Simulation summary

| Formula | Symmetry | Case | Theory | Electron work function [eV] |
|---|---|---|---|---|
| Ge1 Si1 W1 (110) | I4mm, no. 107 | film thickness 11.6 Å | PBE | 4.35 |
| Pd1 S1 Se1 (100) | Pca21, no. 29 | film thickness 11.4 Å | PBE | 5.07 |
| ordered Sn0.5Ge0.5Sb (11-20) | R3m, no. 160 | film thickness 7.3 Å | PBEsol | 4.60 |
| rock-salt ScN | Fm-3m | (001) surface, 13.4 Å film | PBE | 3.57 |